Simulation summary

C7H9N2O4P [P-1, no. 2] | r²SCAN+rVV10 shifted to the HSE06 gap | refractive index at 589 nm (at 52° from b) 1.52 | refractive index at 589 nm (at 15° from c) 1.75 | refractive index at 589 nm (at 38° from a) 1.96
Y6CSe2S3 [C2/m, no. 12] | r2SCAN | field gradient Vzz (C) -0.56 ×10²¹ V/m² | field gradient's asymmetry (C) 0.48 | field gradient Vzz (Se) 1.57 ×10²¹ V/m² | field gradient's asymmetry (Se) 0.96
Cu2MgO4 [Pbcm, no. 57] | r2SCAN | calculated least direct gap 0.83 eV
ordered SrMg1.5Zn0.5 [R-3m, no. 166] | r2SCAN | mean interband ε2 from 800 to 2500 nm 37
MgNi2IrO6 [R3, no. 146] | r²SCAN+U | mean Bader basin volume (Mg) 4.6 Å³ | mean Bader basin volume (Ni) 8.6 Å³ | mean Bader basin volume (Ir) 10.7 Å³ | mean Bader basin volume (O) 11.6 Å³
WRhB [Cmcm, no. 63] | r2SCAN | bulk modulus 314 GPa
Y3IrC4 [Immm, no. 71] | r2SCAN | electrons per atom (filled shells, Y 4d) 2.0 | band centre from the Fermi level (filled shells, Y 4d) -3.40 eV | electrons per atom (filled shells, Ir 5d) 7.6 | band centre from the Fermi level (filled shells, Ir 5d) -3.36 eV | electrons per atom (filled shells, C 2p) 3.2 | band centre from the Fermi level (filled shells, C 2p) -4.45 eV
NbW2 [Fmmm] | r2SCAN | elastic constant (C44) 141 GPa | elastic constant (C55) 103 GPa | elastic constant (C66) 92.4 GPa
LaRu2AlC [Cmcm, no. 63] | r2SCAN | electrons per atom (filled shells, Al 3p) 2.1 | band centre from the Fermi level (filled shells, Al 3p) -2.64 eV | electrons per atom (filled shells, C 2p) 3.0 | band centre from the Fermi level (filled shells, C 2p) -4.03 eV
HfPt2Ag [I4/mmm, no. 139] | r2SCAN | absorption of a small sphere in water (400 to 700 nm) 11 μm²/μm³ | absorption of a small sphere in water (700 to 1350 nm) 4.6 μm²/μm³
Ag2ZnGa8 [C2/m, no. 12] | r2SCAN | calculated band gap 0.0 eV
Y2Cu2Ag [P4/mbm, no. 127] | r2SCAN | nearest neighbours (Cu–Cu) 2.47 Å | nearest neighbours (Y–Cu) 2.83 Å | nearest neighbours (Cu–Ag) 2.96 Å
Hf6RhAs2 [P-62m, no. 189] | r2SCAN | width of hyperbolic range 0.00 eV | mean interband ε2 from 800 to 2500 nm 30
Y2Ti2O5Se2 [I4/mmm, no. 139] | r²SCAN shifted to the HSE06 gap | calculated onset above band gap 0.80 eV | onset of direct absorption at 10 per μm 3.01 eV | direct absorption at 589 nm 1.3 per μm | efficiency of an ideal solar cell 0.5 μm thick by direct absorption 12.2 %
(VO)2(SeO3)2·5H2O [C2/c, no. 15] | r²SCAN+U+rVV10 | mean Bader charge (V) 2.19 e | mean Bader charge (H) 0.65 e | mean Bader charge (Se) 2.11 e | mean Bader charge (O) -1.16 e
BaSrLa4O8 [Pmc2_1, no. 26] | r2SCAN | hole mass (along a) 3.3 m_e | hole mass (along c) 6.9 m_e | hole mass (along b) 31 m_e
Sc2Cu6Al [P-3m1, no. 164] | r2SCAN | states at the Fermi level 0.44 per eV per atom
Ca2ScHfSb4 [P2/m, no. 10] | r²SCAN+rVV10 | mean Bader basin volume (Ca) 14.7 Å³ | mean Bader basin volume (Sc) 12.3 Å³ | mean Bader basin volume (Hf) 16.2 Å³ | mean Bader basin volume (Sb) 41.4 Å³
Ca3Pt7Ga2 [R-3m, no. 166] | r2SCAN | plasma frequency 2.97 eV | rms Fermi velocity 4.22 ×10⁵ m/s | resistivity times mean free path 25.1 ×10⁻¹⁶ Ω m² | lowest plasma frequency 2.75 eV | highest plasma frequency 3.37 eV | resistivity times mean free path along best axis 19.6 ×10⁻¹⁶ Ω m²
La2Rh4SnGe3 [P-4m2, no. 115] | r2SCAN | states at the Fermi level 0.56 per eV per atom
ZnGaAlTe3Se [P1, no. 1] | r²SCAN+rVV10 | electrons per atom (filled shells, Zn 3d) 10 | band centre from the valence band top (filled shells, Zn 3d) -6.83 eV | electrons per atom (filled shells, Ga 4s) 1.1 | band centre from the valence band top (filled shells, Ga 4s) -6.99 eV | electrons per atom (filled shells, Ga 4p) 1.9 | electrons per atom (filled shells, Al 3p) 1.8
HfCo4Ni [F-43m] | r2SCAN | plasma frequency 3.74 eV | rms Fermi velocity 2.37 ×10⁵ m/s | resistivity times mean free path 12.3 ×10⁻¹⁶ Ω m² | spin polarisation of current 64 %
Dion–Jacobson CsBiNb2O7 | r2SCAN | energy above hull 0.0 meV/atom | cohesive energy 5.75 eV/atom | density 6.19 g/cm³ | formation energy with spin-orbit coupling -2.461 eV/atom
Nb2Pd3Cu [P4/mmm] | r2SCAN | mean Bader basin volume (Nb) 14.2 Å³ | mean Bader basin volume (Pd) 17.1 Å³ | mean Bader basin volume (Cu) 11.4 Å³
K2LiInMo3O12 [P2_1, no. 4] | r2SCAN | energy of formation -2.2 eV per atom
Au2AsTe [Cm, no. 8] | r²SCAN+rVV10 | electrons per atom (filled shells, Te 5s) 1.9 | band centre from the Fermi level (filled shells, Te 5s) -11.45 eV | electrons per atom (filled shells, Te 5p) 4.1 | band centre from the Fermi level (filled shells, Te 5p) -3.23 eV
C14H24N6Rb2 [P-1, no. 2] | r²SCAN+rVV10 | elastic constant (C45) -0.9 GPa | elastic constant (C46) -1.2 GPa | elastic constant (C56) -0.1 GPa
Li3Sr2NbN4 [Pnnm, no. 58] | r2SCAN | elastic constant (C44) 43.6 GPa | elastic constant (C55) 64.3 GPa | elastic constant (C66) 54.5 GPa
HfTiMn [Amm2] | r2SCAN | magnetisation 0.050 T | spin polarisation at Fermi level 20 %
Na3Zn2SbO6 [C2/m] | r²SCAN shifted to the HSE06 gap | onset of direct absorption at 1 per μm 4.94 eV | calculated onset above band gap 0.95 eV | onset of direct absorption at 10 per μm 5.36 eV | direct absorption at 589 nm 0.00 per μm | efficiency of an ideal solar cell 0.5 μm thick by direct absorption 0.0 %
Sr3V2O3S4 [P63] | r2SCAN | field gradient Vzz (Sr) 5.73 ×10²¹ V/m² | field gradient's asymmetry (Sr) 0.44 | quadrupole coupling size (Sr) 42.2 MHz | highest NQR line (Sr) 6.93 MHz | field gradient Vzz (O) -1.97 ×10²¹ V/m² | field gradient's asymmetry (O) 0.67
Ti6Ir5Pd [C2/m, no. 12] | r2SCAN | log moment slope with log volume 0.63 | hydrostatic bulk modulus 227 GPa